DFT results

formula, space group, case, method, remark, result, measured
Ba2SrZr3O9, "Pmm2, #25", -, SevenNet-0 (machine-learned potential), -, isotropic shear modulus μ (Hill approximation) 79.72 GPa; VRH Young's modulus 202.4 GPa; VRH Poisson's ratio 0.270; vL (polycrystal) 6.677 km s⁻¹; shear sound speed (polycrystalline) 3.749 km s⁻¹; Debye temperature from elastic constants 501.2 K, -
Cs2USe4, "I4/mmm, #139", -, r2SCAN, -, calculated band gap 0.41 eV, -
Ba4Ga6O12S, "I-43m, #217", -, r2SCAN, -, average electron effective mass 0.42 m_e, -
Na4HgP2, "R-3m, #166", -1.5% uniaxial strain along [0001], PBEsol+D3(BJ), doubtful, average electron effective mass 0.70 m_e, -
RbGaAsH, "P63mc, #186", -, PBEsol, without LO-TO splitting, top zone-centre optical mode 1658 cm-1, -
PdNb2O6, "C2/m, #12", on the lattice of CuNb2O6, HSE06, "doubtful: a missing or small moment may come from starting with too little spin, or none", calculated band gap 1.87 eV, -
Mg2ZnHg9S6Te6, "Cm, #8", -, PET-OMAD-S (machine-learned potential), -, volume per atom 28.9 Å³/atom, -
Rh3Tl4, "R-3m, #166", -, PET-OMat-S (machine-learned potential), -, frequency of the lowest Γ-point optical mode (negative values denote imaginary frequencies) 53.02 cm-1, -
AuCl3, "P21/c, #14", at 2 GPa, PBE0@PBE, -, calculated band gap 3.05 eV, -
BaAl2O4, P6322, "+2.4% uniaxial strain along [0001], other dimensions held", PBEsol, -, E_strained − E_unstrained 5.196 meV per atom; σ_uniaxial (tensile > 0) 4.921 GPa, -
AlW8, "I4/mmm, #139", -, MACE-MPA-0 (machine-learned potential), without LO-TO splitting, top zone-centre optical mode 272 cm-1, -
Sb2O3, "Pmmn, #59", -, MACE-MPA-0 (machine-learned potential), doubtful: it includes the strain energy of another functional's geometry, E_form -1.32 eV atom⁻¹, Sb2O3 (phase not stated): formation enthalpy = -168.4 kcal/mol (298 K)
C6H6Cl6FeO9Ru2, P-1, at 1 GPa, vdW-DF-cx, -, magnetic moment per atom 0.13 μB per atom, -
Sc2SSe2, "R3m, #160", -, rev-vdW-DF2, -, calculated lowest direct band-gap energy E_dir 1.892 eV, -
Ca3TaO6, "C2/m, #12", -, MACE-MPA-0 (machine-learned potential), -, E_form -2.96 eV atom⁻¹, -
chalcopyrite CuGaS2, -, "-3.6% biaxial strain in the (110) plane, other dimensions held", LDA, -, E_strained − E_unstrained 34.13 meV per atom; mean in-plane stress σ∥ (positive = tensile) -9.063 GPa, -
CaTiN2, "P3m1, #156", -, r2SCAN+rVV10, -, mh* (harmonic average over directions) 0.711 m_e, -
NiF3, "Pm-3m, #221", -, SOGGA, doubtful, magnetic moment per atom 0.12 μB per atom, -
MoRu5, "Cmmm, #65", at 1.5 GPa, vdW-DF-cx, -, density of states within about 0.2 eV of the Fermi energy 1.106 states/eV per atom, -
Na2AlGaS4, C2, -, LDA, -, E_form -1.19 eV atom⁻¹, -
Rb3CsAg2Bi2, "Pm, #6", -, PBEsol, without LO-TO splitting, top zone-centre optical mode 169 cm-1, -
W2VO6, "P42/mnm, #136", -, PBEsol, doubtful, volume per atom 10.6 Å³/atom, -
WNbRe2Te8, "Imm2, #44", -, MACE-MPA-0 (machine-learned potential), doubtful: it includes the strain energy of another functional's geometry, E_form -0.03 eV atom⁻¹, -
TaMoRh2, "P4/mmm, #123", at 5 GPa, PBEsol, -, volume per atom 14.6 Å³/atom, -